compound; system; theory; remark; net Bader charge on the adsorbate [e]; work function change on adsorption [eV]; highest harmonic wavenumber of the adsorbate [cm-1]
CH3CH2OH* on Ir(111) at an EtCp precoverage of 1.9 nm⁻²; surface cell area 1.61 nm²; rev-vdW-DF2; -; -0.08; 0.23; 3323
Al(CH3)3 adsorbate on Rh(211) precovered with acetylacetonate (acac) at an areal density of 1.7 nm⁻²; 1.78 nm² cell, acac: acetylacetonate; rev-vdW-DF2; "an adsorbed state may be short-lived; it may split as it lands"; 0.77; -0.14; 3048